Computed values

compound & space group & functional & ΔE$_{mix}$ vs. Cmcm TlI and Cmcm TlCl [meV/atom] \\
\hline
Tl2ICl & Pm & RPA@r2SCAN & 45.90 \\